LaMo2O6 [P21] by r²SCAN+U => stabilization energy of the most stable spin configuration found, collinear or not, relative to the trial's own configuration 0.0 meV per magnetic atom, noncollinear stabilization energy with the crystal structure held fixed 0.0 meV per magnetic atom, noncollinear stabilization energy relative to the most stable collinear configuration 0.0 meV per magnetic atom, noncoplanar stabilization energy relative to the most stable coplanar or collinear spin configuration 0.0 meV per magnetic atom, stabilization energy of the lowest collinear or noncollinear state relative to the ferromagnet 3 meV per magnetic atom, magnetization allowing for noncollinear spins 0.00 T
MnInGaAlO6 [P31m] by r2SCAN => stabilization energy of the most stable spin configuration found, collinear or not, relative to the trial's own configuration 20.0 meV per magnetic atom, noncollinear stabilization energy with the crystal structure held fixed 24.0 meV per magnetic atom, spin-spin angle θij of the nearest noncollinear pair 120 degrees, noncollinear stabilization energy relative to the most stable collinear configuration 20.0 meV per magnetic atom, noncoplanar stabilization energy relative to the most stable coplanar or collinear spin configuration 0.0 meV per magnetic atom, stabilization energy of the lowest collinear or noncollinear state relative to the ferromagnet 183 meV per magnetic atom